DFT results

Within r²SCAN+U, Ca$_{16}$Cu$_{31}$LaO$_{64}$ (space group P$\bar{1}$, No. 2) is found to have a ρ of 5.03 g cm⁻³.

Ba$_2$InPt$_2$Zn (space group P$\bar{4}$m2, No. 115) was studied in DFT-r2SCAN, where its ρ equals 8.77 g cm⁻³, its formation energy ΔE$_{cp}$ relative to the most competing phases equals 79 meV/atom, its cohesive energy equals 3.92 eV/atom and its DOS at the Fermi level equals 0.39 per eV per atom.

BaLa$_8$ (space group I4/mmm, No. 139) was studied in r²SCAN+rVV10, where its ρ equals 6.12 g cm⁻³, its formation energy ΔE$_{cp}$ relative to the most competing phases equals 79 meV/atom, its cohesive energy equals 3.95 eV/atom and its DOS at the Fermi level equals 1.50 per eV per atom.

Within DFT-r2SCAN, Hf$_3$O$_8$Sn (space group P2, No. 3) is found to have a ρ of 8.90 g cm⁻³, a formation energy ΔE$_{cp}$ relative to the most competing phases of 34 meV/atom and a cohesive energy of 7.04 eV/atom.